DFT results

Calculations on AlSbO$_4$ (Cmmm, No. 65) with derived from HSE06, and from the study of doping limits (r²SCAN, against HSE06's band edges) yield a span between the two doping limits of 2.21 eV.
With derived from HSE06, and from the study of doping limits (r²SCAN, against HSE06's band edges), we obtain for Li$_4$GeO$_4$ (Cmcm, No. 63) a span between the two doping limits of 3.77 eV.